Calculated properties

Within transition-state theory on optB88-vdW//r²SCAN+rVV10, the reaction O-H* + Ru(EtCp)2 → O-Ru(EtCp)* + EtCpH (Ru(EtCp)2 = bis(ethylcyclopentadienyl)ruthenium) at a full inhibitor layer of pivalic acid (bound by tBuCOOH + OH* → C5H9O2* + H2O; 2.8 per nm²), less one molecule per cell, on a-SiO₂ slab with 4.1 surface OH per nm² (A = 1.45 nm², P = 10 Pa) (remark: not checked against measurements; an unconfirmed saddle; one patch of a glass that a learned potential made; the slab has a lower form; with estimated vibrations) is found to have an Arrhenius activation energy of the surface reaction starting from the adsorbed state at 250 °C of 1.97 eV, a common logarithm of the forward reaction rate coefficient (per second, from the adsorbed state) at 250 °C of -7.9, a log10 kr (reverse reaction, kr in s⁻¹) at 250 °C of 6.6 and a log10 of the reactive sticking coefficient at 250 °C of -17.8. The reaction [C4H10O3Si]H* + RuO4 → [C4H10O3Si]ORuO2(OH)* at a full inhibitor layer of butyltrihydroxysilane (bound by Si(nBu)(OH)3 + NH2* → SiC4H11O3* + NH3; 3.4 per nm²), less one molecule per cell, on a-Si₃N₄ with an areal density of 4.3 per nm² for NH₂ and 4.3 per nm² for NH (A = 1.16 nm², P = 10 Pa) was studied in transition-state theory on r²SCAN+rVV10 (remark: not checked against measurements; its edge-sharing tetrahedra may be unusually reactive; one patch of a glass that a learned potential made; the reference layer relaxed to a lower form; the slab has a lower form; with estimated vibrations), where its Arrhenius activation energy of the surface reaction starting from the adsorbed state at 250 °C equals 1.20 eV, its log10 A (s⁻¹), reaction from the adsorbed state, 250 °C equals 12.6, its common logarithm of the forward reaction rate coefficient (per second, from the adsorbed state) at 250 °C equals 1.1, its log10 kr (reverse reaction, kr in s⁻¹) at 250 °C equals -2.2 and its log10 of the reactive sticking coefficient at 250 °C equals -7.4. Within transition-state theory on ωB97M-V//r²SCAN+rVV10, the reaction O-H* + Hf(NMe2)4 → O-Hf(NMe2)3* + HNMe2 (Hf(NMe2)4 = tetrakis(dimethylamido)hafnium) at a full inhibitor layer of (dimethylamino)trimethylsilane (bound by SiMe3(NMe2) + H* → SiC3H9* + C2H7N; 2.7 per nm²), less one molecule per cell, on a-Al₂O₃ slab with 7.2 surface OH per nm² (A = 1.11 nm², P = 10 Pa) (remark: not checked against measurements; one patch of a glass that a learned potential made; the slab has a lower form; with estimated vibrations) is found to have an Arrhenius activation energy of the surface reaction starting from the adsorbed state at 250 °C of 0.20 eV, a common logarithm of the forward reaction rate coefficient (per second, from the adsorbed state) at 250 °C of 6.7, a log10 kr (reverse reaction, kr in s⁻¹) at 250 °C of 5.2 and a log10 of the reactive sticking coefficient at 250 °C of -2.2. Within transition-state theory on rev-vdW-DF2//r²SCAN+rVV10, the reaction [C6H5N]H* + Hf(NEtMe)4 → [C6H5N]Hf(NEtMe)3* + HNEtMe (Hf(NEtMe)4 = tetrakis(ethylmethylamido)hafnium) at a full inhibitor layer of aniline (bound by aniline → C6H6N* + ½ H2; 1.9 per nm²) on clean Ru(0001) (A = 1.57 nm², P = 10 Pa) (remark: not checked against measurements; with estimated vibrations) is found to have an Arrhenius activation energy of the surface reaction starting from the adsorbed state at 250 °C of 0.44 eV, a common logarithm of the forward reaction rate coefficient (per second, from the adsorbed state) at 250 °C of 5.5, a log10 kr (reverse reaction, kr in s⁻¹) at 250 °C of 4.0, an Ea,des of the gaseous product at 250 °C (Arrhenius) of 0.69 eV, a log10 of the desorption rate constant of the gaseous product in s⁻¹ at 250 °C of 9.5 and a log10 of the reactive sticking coefficient at 250 °C of -6.3.